rigid-ion Morse (force field) run on alpha-quartz silicon(IV) oxide (space group P3121, no. 152), (0001)-oriented surface, 5.5 Å thick film finished: surface energy γ = 2.7 J m-2; vs lab value: SiO2 (quartz, P3121): mean surface energy 0.78 J/m² (powder)
revPBE run on monoclinic SnGe4SiN8 (space group C2/m, no. 12), neutral Sn_Ge (4-fold site), 28-atom supercell, elemental reference states (remark: doubtful: it includes the strain energy of another functional's geometry) finished: ΔEf = 1.1 eV